Computed values

* NbP₂ (P6/mmm): DFT-r2SCAN mean density of states in a window of roughly ±0.2 eV centred on E_F 0.643 states/eV per atom, avg. Fermi velocity v_F 6.701 10⁵ m/s
* In2Al2N3As (Cm): DFT (LDA) mean density of states in a window of roughly ±0.2 eV centred on E_F 0.069 states/eV per atom
* L21 Cu2ZnAl (Fm-3m): DFT-PBEsol mean density of states in a window of roughly ±0.2 eV centred on E_F 0.175 states/eV per atom, avg. Fermi velocity v_F 13.95 10⁵ m/s, Drude plasma energy ħω_p averaged over directions 8.432 eV, ⟨ρλ⟩ (orientational average) 9.524 10⁻¹⁶ Ω m²
* In3B2As4Sb (R3m), on the lattice of Ga3B2As4Sb: DFT-PBEsol mean density of states in a window of roughly ±0.2 eV centred on E_F 0.171 states/eV per atom
* Nb₂Re₃ (C2/m): DFT-PBEsol mean density of states in a window of roughly ±0.2 eV centred on E_F 0.773 states/eV per atom, isotropic shear modulus μ (Hill approximation) 129.8 GPa, Young's modulus E in the Hill approximation 340.3 GPa, polycrystalline Poisson's ratio ν (Hill average) 0.311, polycrystalline P-wave velocity 5.464 km s⁻¹, transverse sound velocity v_t of the polycrystalline aggregate 2.862 km s⁻¹
* Ni₂GaZn (P6₃/mmc): DFT-HSE06 mean density of states in a window of roughly ±0.2 eV centred on E_F 0.453 states/eV per atom
* Pd₂In₃ (P3̄m1), uniaxial [112̄0] strain of -2%: DFT-PBEsol mean density of states in a window of roughly ±0.2 eV centred on E_F 0.290 states/eV per atom, stress along the uniaxial loading direction (positive for tension) -1.983 GPa
* Mo₆IrAl (P4/mmm): DFT-PBEsol mean density of states in a window of roughly ±0.2 eV centred on E_F 0.803 states/eV per atom, isotropic shear modulus μ (Hill approximation) 86.00 GPa, Young's modulus E in the Hill approximation 232.9 GPa, elastic constant C11 391.0 GPa, elastic constant C12 163.7 GPa, elastic constant C13 245.3 GPa